Computed values

PBEsol gives the band of the Si-O stretch of OH bonded to Si (mixed with the motion of the slab's own bonds; bend of OH bonded to Si; the higher in wavenumber of 2 such; one mode per cell) at the reacting site after the step O-HfI3* + H → O-HfI2* + HI (earlier: HfI4 binds at O-H and loses I as HI) on SiO$_{2}$(101) (α-cristobalite, 4.9 single silanols/nm²) (1.6 nm² cell) (remark: the product may have lower forms) an avg. bond length (stretching bonds) of 1.629 Å.

rev-vdW-DF2 predicts that the band of the O-C stretch of CH3 bonded to O (the lower in wavenumber of 2 such; one mode per cell) at the reacting site after the step Si-H* + Hf(OMe)4 → Si-Hf(OMe)3* + MeOH on dimerized Si(100) slab (2×1 reconstruction, one terminal H per dimer atom) (1.2 nm² cell) (remark: the product may have lower forms) has an avg. bond length (stretching bonds) of 1.406 Å.

PBEsol gives the band of the O-H stretch of OH bonded to Ga (one mode per cell) at the reacting site after the step O-H* + O-AlMe2* → (O)2AlMe* + CH4 (earlier: AlMe3 monomer binds at O-H and loses Me as CH4) on a-InGaZnO$_{4}$ (6.9 OH/nm²) (1.2 nm² cell) (remark: one small patch, and a learned potential made the glass; another conformer than in r2SCAN+rVV10; the product may have lower forms) an avg. bond length (stretching bonds) of 0.972 Å.

r2SCAN+rVV10 predicts that the band of the antisymmetric Si-O stretch of O bonded to C and Si (one mode per cell) at the reacting site after the step O-H* + SiPh(OMe)3 → O-SiPh(OMe)2* + MeOH on surface-hydroxylated α-Al$_{2}$O$_{3}$(0001) with bridge-bonded OH at an areal density of 15.3 nm⁻² (1.4 nm² cell) (remark: the product may have lower forms) has an avg. bond length (stretching bonds) of 1.653 Å, an axial component of the bond's Cartesian interatomic force constant of 22.0 eV/Å² and a weight of the assigned motion in the band of 66 %.

r2SCAN+rVV10 gives the band of the free N-H stretch of hydrogen-bonded NH2 bonded to Hf and Si (one mode per cell) at the reacting site before the step N-HfCl(NH2)2* + NH3 → N-Hf(NH2)3* + HCl (earlier: HfCl4 binds at N-H and loses Cl as HCl, then NH3 replaces the grafted group's Cl with NH2, releasing HCl (twice)) on β-Si$_{3}$N$_{4}$(0001) covered with NH$_{2}$ (6.0 nm⁻²) and NH (6.0 nm⁻²) (1.5 nm² cell) an avg. bond length (stretching bonds) of 1.019 Å and an axial component of the bond's Cartesian interatomic force constant of 39.2 eV/Å².